orthorhombic Ta₃N₅, substitutional Co impurity at the Ta site, 4c site, 6-fold coordinated by nitrogen, average site–N distance 2.08 Å / r2SCAN with HSE06 band edges (remark: less sure for a partly filled d or f shell; this method missed its lab check) / E(3+/2+) - E_VBM: 1.10 eV / E_CBM - E(3+/2+): 1.17 eV / E(2+/2-) - E_VBM: 1.21 eV / E_CBM - E(2+/2-): 1.06 eV / E(2-/3-) - E_VBM: 1.31 eV / E_CBM - E(2-/3-): 0.96 eV
wurtzite ZnO in P63mc, Cu on Zn's site next to In on Zn's site, in its lowest form at each charge / HSE06 (remark: its two charges lie on unlike sites or axes; not checked against measurements) / E(+/0) - E_VBM: 2.32 eV / d(ET − EV)/dp, +1/0 level: 2 meV/GPa / pressure coefficient of EC − ε(+1/0): 14 meV/GPa
cristobalite-like GeSe₂ in I4̄2d, N interstitial defect / r2SCAN+rVV10 with HSE06 band edges (remark: a lower state may be missing) / E(+/0) - E_VBM: 0.84 eV / E_CBM - E(+/0): 1.54 eV / E(0/-) - E_VBM: 1.35 eV / E_CBM - E(0/-): 1.03 eV
wurtzite GaN in P6₃mc, complex formed by a substitutional Ca impurity at the Ga site and a Ga monovacancy, total spin moment of 1 μB in the -1 charge state and 2 μB in the -2 charge state, with a metastable structure in the -1 charge state / HSE06 (remark: may be a broken-symmetry spin state; one charge is never the lowest (negative U); the pair isn't bound at some charges) / E(-/2-) - E_VBM: 1.62 eV / E_CBM - E(-/2-): 1.60 eV